## triclinic K2Se3Sn (P-1, no. 2), -1.5% biaxial strain in the (001) plane
PET-OMAD-S (machine-learned potential) results
E_strain: 1.001 meV/atom
half-trace of the in-plane stress tensor (compression negative): -0.338 GPa

## rhombohedral CdSe2Te2Zn3 (R3m, no. 160), +1.5% uniaxial strain along [11-20]
DFT-PBEsol results
E_strain: 1.017 meV/atom
uniaxial stress (+ tensile, − compressive): 0.830 GPa

## Al2BPAs2 (P3m1), -1% biaxial strain in the (0001) plane
DFT-PBEsol results
E_strain: 2.069 meV/atom
half-trace of the in-plane stress tensor (compression negative): -1.740 GPa

## In2AlN3 (P-3m1), +2.4% biaxial strain in the (0001) plane
DFT-PBEsol results
E_strain: 16.94 meV/atom
half-trace of the in-plane stress tensor (compression negative): 9.941 GPa